DFT results

| Crystal | Case | Method | Remark | Result |
|---|---|---|---|---|
| H-covered 3C-SiC(001)-2×1 | band of the bend of SiH bonded to two C and Si (the higher in wavenumber of 2 such; 3 modes per cell) at the reacting site before the step CH3(g) + H* → CH4(g) (at a surface Si atom), 1.5 nm² cell | DFT (PBEsol) | not checked against measurements; less sure, as it couples to atoms that were held | infrared intensity I⊥ (per cell, field perpendicular to the surface plane) 0.2 km/mol |
| an isolated pair of neutral Ar and Re atoms | lowest electronic state found, relative to the separate atoms | scalar-relativistic ωB97M-V | not checked against measurements; lacks spin-orbit coupling, which matters here | pair potential V(r) at r = 2.8 Å 0.408 eV; pair potential V(r) at r = 3 Å 0.227 eV; pair potential V(r) at r = 3.25 Å 0.096 eV; pair potential V(r) at r = 3.5 Å 0.030 eV |
| N/Ti-terminated TiN(100) with adsorbed TiF | - | rev-vdW-DF2 | this method missed its lab check | formation energy E_f with respect to solid titanium and gaseous HF and H2 -0.59 eV |
| Cl⁻ formation from gaseous WCl3 by electron-induced ion-pair dissociation, leaving WCl2⁺ | - | ωB97M-V//ωB97X-D3(BJ) | not checked against measurements | 0 K thermochemical threshold energy 8.91 eV |
| single Ir adatom on hydroxylated α-Al2O3(0001), with 15.3 bridging OH per nm² | without surface reaction | HSE06+D3(BJ)//r2SCAN+rVV10 | the same calculation in r2SCAN+rVV10 missed its lab check | single-atom adsorption strength relative to the gas-phase atom (higher = more strongly bound) 1.36 eV |
| Ni adsorbed on free-standing monolayer 1T-HfSe2 | - | r2SCAN+rVV10 | such values missed their lab check | transition level ε(0/-) measured from the VBM 1.04 eV; transition level ε(0/-) measured down from the CBM -0.08 eV; ε(0/-1) − E_vac -4.86 eV; transition level ε(-/2-) measured from the VBM 1.39 eV; transition level ε(-/2-) measured down from the CBM -0.43 eV; ε(-1/-2) − E_vac -4.51 eV |
| wurtzite AlN with Yb on 8.33% of the cation sites | stress-free, one quasi-random Al44Yb4N48 cell | r2SCAN+rVV10 | - | ε11^S (static, ⊥ c) 8.23; static dielectric constant parallel to c at constant strain, ε∥^S 10.01 |
| amorphous InGaZnO4 (a-InGaZnO4) | In atom (neighbours O at 2.08, 2.14, 2.18, 2.19 and 2.27 Å; H at 1.90 Å; nearest metal Ga at 2.98 Å; 1.9 Å from the defect) at an O vacancy holding two H (charge 0; as two H on metals; the missing O was bonded to 3 In and 1 Zn; nearest metals In at 1.8 Å, Zn at 2.0 Å, In at 2.2 Å, In at 2.6 Å and Ga at 3.5 Å) | LAK ΔSCF on r2SCAN geometries | not checked against measurements; a learned potential made the glass; includes a lasting rearrangement of the glass | In 3d BE shift vs. mean In BE of the defect-free film -0.13 eV |